{"formula": "ZnSnSb0.208P1.792", "sg": "#122", "case": "random solid solution", "xc": "HSE06", "computed band gap [eV]": 1.4}
{"formula": "Lu0.125Gd0.875TaO4", "sg": "P2/c", "case": "random alloy", "xc": "HSE06", "computed band gap [eV]": 5.7}
{"formula": "Ni0.75Mg0.25MoO4", "sg": "P2/c", "case": "random alloy", "xc": "HSE06", "computed band gap [eV]": 3.4}
{"formula": "orthorhombic TaV2O6", "sg": "#38", "xc": "r²SCAN+U", "computed band gap [eV]": 0.4}
{"formula": "Pt0.619W0.381Se2", "sg": "#164", "case": "random solid solution", "xc": "HSE06", "computed band gap [eV]": 0.4}
{"formula": "Mo0.75W0.25Se2", "sg": "#194", "case": "random solid solution", "xc": "HSE06", "computed band gap [eV]": 1.4}
{"formula": "Ca2Ga1.5Al0.5O5", "sg": "#46", "case": "random solid solution", "xc": "HSE06", "computed band gap [eV]": 4.4}
{"formula": "monoclinic Tl3BiO3", "sg": "#11", "xc": "r²SCAN+rVV10", "computed band gap [eV]": 1.2}